At the ωB97M-V/C-PCM//B3LYP-D4 level, the Ge-Ge bond oxidation of GeH(GeH₃)(SiH₃)-GeH₃ (SiGe cluster model) by peracetic acid in aqueous solution (oxidation in a single elementary step, 1 molar etchant, 3 more waters included explicitly) (remark: this method missed its lab check; probably too high, as this functional overestimates saddles with a long O-O bond) shows a Gibbs energy of the transition state relative to the separated reactants (2 Ge-O bonds form, Ge-Ge breaks, O-O breaks and H transfer, 25 °C) of 164.5 kJ/mol. According to PBE0-D3(BJ)/SMD//B3LYP-D4, the aqueous-phase peracetic acid oxidation of the Ge-Sn bond in a GeH₂(OH)-SnH₃ cluster representing GeSn (oxidation in a single elementary step, 1 molar etchant, 3 more waters included explicitly) (remark: this method missed its lab check) has a Gibbs energy barrier ΔG‡ from separated reactants, new Ge-O and Sn-O bonds, cleaved Ge-Sn and O-O bonds and H transfer, 25 °C of 107.6 kJ/mol.